We ran r2SCAN+rVV10 on Gd2O3(110)/Cs2GeF6(110) and found that its interface separation energy is 0.493 J m-2, its minimum distance across the interface d_min is 2.43 Å and its interfacial dipole is 0.373 eV. We ran r2SCAN+rVV10 on Sn(101)/BaSiO3(001), fit 2 and found that its minimum distance across the interface d_min is 2.24 Å and its interfacial dipole is 2.00 eV.